compound; system; functional; remark; lower bound on log10 of the ratio of uptake rates, Cu(111) to SiO2, at 150 °C; lower bound on log10 of the ratio of uptake rates, Cu(111) to SiO2, at 250 °C; lower bound on log10 of the ratio of uptake rates, Cu(111) to SiO2, at 350 °C; upper estimate of log10 of the uptake rate on Cu(111) relative to SiO2 at 150 °C; upper estimate of log10 of the uptake rate on Cu(111) relative to SiO2 at 250 °C; upper estimate of log10 of the uptake rate on Cu(111) relative to SiO2 at 350 °C
clean Cu(111) vs. amorphous SiO2 with 4.1 OH/nm²; "initial uptake of HfCl4 after the inhibitor trimethoxy(propyl)silane (100 Pa; a full layer wherever it stays), precursor at 10 Pa"; transition-state theory on optB88-vdW//r2SCAN+rVV10 (no better than guessing on published processes); "r2SCAN+rVV10 missed its lab check on sticking probabilities; first steps on ideal surfaces, not a film's selectivity; one patch of a glass that a learned potential made; the limits are for a further step that takes 1 s or no time; the slab has a lower form; this approach missed its lab check on selectivity"; -8.1; -1.9; -3.3; 0.0; 7.7; 7.3